First-principles data

When an O atom (bonded to 2 In and 1 Ga; to 3 In and 1 Ga without the defect; 2.29 Å from the defect) at an O vacancy (charge +2; the missing O was bonded to 2 In and 1 Ga; nearest metals Ga at 2.0 Å, In at 2.2 Å, In at 2.6 Å, In at 3.0 Å and Ga at 3.4 Å) in indium gallium oxide (amorphous, 2 In per 1 Ga) is calculated with DFT (r2SCAN) (remark: such values missed their lab check; a learned potential made the glass), the nuclear quadrupole coupling constant C_Q of ¹⁷O is 5.33 MHz and the electric-field-gradient (EFG) asymmetry η is 0.07.